DFT results

HSE06 gives interstitial vanadium in Si-I (charge 0, spin 5/2, about Td symmetry, nucleus: Si with 4 Si at 2.35 to 2.36 Å, 4.51 Å from the atom with the most spin, mean of 12 alike) (remark: the ground state is unsure; the isotropic part lacks core polarization) an isotropic ²⁹Si hyperfine coupling a of -4.16 MHz and an axial ²⁹Si hyperfine coupling b (A∥ = a + 2b) of -0.07 MHz.
DD-PBE0 on HSE06 geometries gives substitutional oxygen on the carbon site in 3C-SiC (No. 216) (3C polytype, charge +1, spin 1/2, about Td symmetry, nucleus: Si with 4 C at 1.88 to 1.92 Å, 2.99 Å from the atom with the most spin, mean of 12 alike) (remark: the cell is far too small for this state; the isotropic part lacks core polarization) an isotropic ²⁹Si hyperfine coupling a of -0.90 MHz and an axial ²⁹Si hyperfine coupling b (A∥ = a + 2b) of -0.38 MHz.